1. bare Mo(110), inhibitor layer of HCOOH (bound by HCOOH → CHO2* + ½ H2), 1.54 nm² cell: optB88-vdW//r2SCAN+rVV10 (remark: r2SCAN+rVV10 missed its lab check on layers' densities and losses; the full layer is bonded otherwise than a lone molecule) reaction energy per added molecule from 6.5 to 7.2 per nm² -2.08 eV
2. SiO2 (amorphous, dried, strained exposed Si, 1.4 free OH/nm²), inhibitor layer of butanethiol (bound by BuSH → C4H9S* + H*, opening a bond of the surface), 1.45 nm² of surface per supercell: HSE06-D3(BJ)//r2SCAN+rVV10 (remark: r2SCAN+rVV10 missed its lab check on layers' densities and losses; one more molecule would fit; one patch of a glass that a learned potential made; sensitive to the site; the slab has a lower form) reaction energy per added molecule from 0 to 0.7 per nm² -2.92 eV, reaction energy per added molecule from 0.7 to 1.4 per nm² -1.44 eV
3. clean tungsten (110) surface, ordered monolayer of the thiol C7H8S (R-SH → RS* + ½ H2, R = benzyl): optB88-vdW on rev-vdW-DF2 geometries (remark: not checked against measurements; a small difference, which magnifies errors) reaction energy per additional molecule as coverage goes from 3.54 to 4.04 nm⁻² (negative if favourable) -2.5 eV, reaction energy per additional molecule as coverage goes from 4.04 to 4.72 nm⁻² (negative if favourable) -2.8 eV
4. pristine amorphous HfO2, inhibitor layer of (dimethylamino)trimethylsilane (bound by SiMe3(NMe2) → SiC3H9* + C2H6N*), 1.19 nm² of surface per supercell: ωB97M-V//r2SCAN+rVV10 (remark: r2SCAN+rVV10 missed its lab check on layers' densities and losses; one more molecule would fit; one patch of a glass that a learned potential made; sensitive to the site) reaction energy per added molecule from 0 to 0.8 per nm² -2.26 eV, reaction energy per added molecule from 0.8 to 1.7 per nm² -1.36 eV
5. clean copper (100) surface, ordered monolayer of the phosphonic acid C12H27O3P (R-PO(OH)2 → RPO3* + H2, R = dodecyl): optB88-vdW on rev-vdW-DF2 geometries (remark: not checked against measurements; a small difference, which magnifies errors) reaction energy per additional molecule as coverage goes from 3.94 to 4.51 nm⁻² (negative if favourable) -0.5 eV, reaction energy per additional molecule as coverage goes from 4.51 to 5.26 nm⁻² (negative if favourable) 1.9 eV
6. pristine Ru(0001), inhibitor layer of thiophene (bound by thiophene → C4H4S*), 1.57 nm² of surface per supercell: r2SCAN+rVV10 (remark: this method missed its lab check on layers' densities and losses; a denser layer of further products may form) reaction energy per added molecule from 1.9 to 2.5 per nm² -2.70 eV
7. adsorbate-free anatase TiO2(101), ordered monolayer of the phosphonic acid C2H7O3P (R-PO(OH)2 → RPO3H* + H*, R = ethyl, H* on a surface anion): optB88-vdW on rev-vdW-DF2 geometries (remark: not checked against measurements; a small difference, which magnifies errors; at one density or more, protons moved, so the layer isn't quite the equation's product) reaction energy per additional molecule as coverage goes from 3.45 to 5.17 nm⁻² (negative if favourable) -1.6 eV